Computed values

[LDA] bilayer of H-MoSTe (S-Mo-Te from the bottom) in AbA CbC stacking, stacking notation starts at the bottom, capitals mark anions (remark: not checked against measurements; rough, as the gap is nearly or fully closed): energy relative to AbA BaB stacking = 37.67 meV per unit cell, interlayer spacing between the facing atomic planes = 3.212 Å, electrostatic potential step (vacuum above minus below) = 2435.6 mV, interlayer shear mode of rigid layers = 12.7 cm-1, interlayer breathing mode of rigid layers = 26.6 cm-1